Calculations on the reaction C3H9Si* + H2 → C3H10Si + H* at a full inhibitor layer of (diethylamino)trimethylsilane (bound by SiMe3(NEt2) + H* → SiC3H9* + C4H11N; 2.7 per nm²) on amorphous Al2O3 surface bearing 7.2 OH groups per nm² (surface cell area 1.11 nm²) with optB88-vdW//r²SCAN+rVV10 (remark: r2SCAN+rVV10 missed its lab check on layers' densities and losses; one patch of a glass that a learned potential made; the slab has a lower form) yield an activation barrier relative to the adsorbed state of 2.27 eV, a TS energy relative to separated reactants of 2.19 eV, a final-state energy with products adsorbed, relative to reactants at infinite separation of 1.05 eV, a reaction energy to the fully separated products, referenced to the separated reactants of 1.52 eV and a reaction energy for desorption of the gaseous product of 0.47 eV.

Calculations on one CO molecule in hydrogenated amorphous silicon nitride (SiN:H) with 20% H (modelled as Si44N62H26) (at one cell's lowest site, centred 2.26 Å from the nearest atom of the undisturbed glass, closest contact C to H 2.28 Å) with r²SCAN on r²SCAN+rVV10 geometries (remark: not checked against measurements; the glass is a bond-switching model; for the intact gas, which may also react with the glass) yield an incorporation energy E_inc (free-gas reference, negative means bound) of 0.26 eV.

Calculations on P42/nmc-phase HfO2 whose cation sites are 6.25% Y and whose O sites are 1.56% vacant, the vacancies compensating the dopant (εxx = εyy = +3% referred to the polar phase's (111) plane, this phase's own lowest-energy orientation, one SQS realization, Hf30Y2O63) with DFT (r2SCAN) (remark: the same calculation in r2SCAN+rVV10 missed its lab check; the tetragonal cell is distorted, and is tetragonal only on average) yield a ⟨ε^S⟩, static relative permittivity of 28.8, a zero-frequency out-of-plane permittivity, strain-clamped, with the fourfold axis roughly 55° from the film normal of 23.6, a smallest principal value of εr^S (static) of 19.1, a median principal value of the static relative permittivity tensor, constant strain of 29.4 and a largest principal static dielectric constant at fixed strain of 38.0.

Calculations on a substitutional Ag impurity at the Si site (AgSi) in zinc-blende Ge0.5Si0.5 with hybrid DFT (HSE06) (remark: less sure for a partly filled d or f shell; a charge may not be stable) yield a (-1/-2) charge transition level above the VBM of 0.95 eV and a (-1/-2) charge transition level below the CBM of 0.14 eV.